In$_{0.25}$Ga$_{0.75}$P/MgS$_{0.6875}$Se$_{0.3125}$ heterojunction, coherently strained to (110)-oriented GaAs by HSE06+SOC (remark: this method failed a lab check: barrier for electrons) → conduction band step from In$_{0.25}$Ga$_{0.75}$P to MgS$_{0.6875}$Se$_{0.3125}$ 0.328 eV
In0.0625Ga0.9375Sb/InAs on InAs(001) by HSE06+SOC → conduction band step from In$_{0.0625}$Ga$_{0.9375}$Sb to InAs -0.845 eV, valence band step from InAs to In$_{0.0625}$Ga$_{0.9375}$Sb 0.628 eV, computed band gap of In$_{0.0625}$Ga$_{0.9375}$Sb 0.516 eV, computed band gap of InAs 0.300 eV
GaAs$_{0.75}$Sb$_{0.25}$/GaAs$_{0.5625}$Sb$_{0.4375}$ heterojunction, coherently strained to (001)-oriented InP by HSE06+SOC → conduction band step from GaAs$_{0.75}$Sb$_{0.25}$ to GaAs$_{0.5625}$Sb$_{0.4375}$ 0.143 eV, valence band step from GaAs$_{0.5625}$Sb$_{0.4375}$ to GaAs$_{0.75}$Sb$_{0.25}$ -0.0526 eV, computed band gap of GaAs$_{0.75}$Sb$_{0.25}$ 0.600 eV, computed band gap of GaAs$_{0.5625}$Sb$_{0.4375}$ 0.690 eV
Mg$_{0.125}$Zn$_{0.875}$O/Mg$_{0.375}$Zn$_{0.625}$O heterojunction, coherently strained to (0001)-oriented Mg$_{0.375}$Zn$_{0.625}$O by HSE06+SOC → conduction band step from Mg$_{0.125}$Zn$_{0.875}$O to Mg$_{0.375}$Zn$_{0.625}$O 0.364 eV, computed band gap of Mg$_{0.125}$Zn$_{0.875}$O 2.74 eV, computed band gap of Mg$_{0.375}$Zn$_{0.625}$O 3.34 eV
In$_{0.25}$Al$_{0.1875}$Ga$_{0.5625}$As/gallium arsenide heterojunction, coherently strained to (001)-oriented GaAs by HSE06+SOC → conduction band step from In$_{0.25}$Al$_{0.1875}$Ga$_{0.5625}$As to GaAs 0.0342 eV, valence band step from GaAs to In$_{0.25}$Al$_{0.1875}$Ga$_{0.5625}$As 0.00570 eV, computed band gap of In$_{0.25}$Al$_{0.1875}$Ga$_{0.5625}$As 1.26 eV, computed band gap of GaAs 1.30 eV
Zn$_{0.1875}$Cd$_{0.8125}$Te/Cd$_{0.6875}$Mg$_{0.3125}$Te heterojunction, coherently strained to (001)-oriented Zn$_{0.125}$Cd$_{0.875}$Te by HSE06+SOC → conduction band step from Zn$_{0.1875}$Cd$_{0.8125}$Te to Cd$_{0.6875}$Mg$_{0.3125}$Te 0.219 eV, valence band step from Cd$_{0.6875}$Mg$_{0.3125}$Te to Zn$_{0.1875}$Cd$_{0.8125}$Te 0.196 eV, computed band gap of Zn$_{0.1875}$Cd$_{0.8125}$Te 1.33 eV, computed band gap of Cd$_{0.6875}$Mg$_{0.3125}$Te 1.74 eV
Si0.625Ge0.375/Si0.5Ge0.5 on Si0.5Ge0.5(001) by HSE06+SOC → conduction band step from Si$_{0.625}$Ge$_{0.375}$ to Si$_{0.5}$Ge$_{0.5}$ 0.126 eV, valence band step from Si$_{0.5}$Ge$_{0.5}$ to Si$_{0.625}$Ge$_{0.375}$ -0.0778 eV, computed band gap of Si$_{0.625}$Ge$_{0.375}$ 0.920 eV, computed band gap of Si$_{0.5}$Ge$_{0.5}$ 0.968 eV
gallium arsenide/In$_{0.3125}$Al$_{0.25}$Ga$_{0.4375}$As$_{0.0625}$P$_{0.9375}$ heterojunction, coherently strained to (001)-oriented In$_{0.3125}$Al$_{0.25}$Ga$_{0.4375}$As$_{0.0625}$P$_{0.9375}$ by HSE06+SOC → conduction band step from GaAs to In$_{0.3125}$Al$_{0.25}$Ga$_{0.4375}$As$_{0.0625}$P$_{0.9375}$ 0.174 eV, valence band step from In$_{0.3125}$Al$_{0.25}$Ga$_{0.4375}$As$_{0.0625}$P$_{0.9375}$ to GaAs 0.608 eV, computed band gap of GaAs 1.36 eV, computed band gap of In$_{0.3125}$Al$_{0.25}$Ga$_{0.4375}$As$_{0.0625}$P$_{0.9375}$ 2.14 eV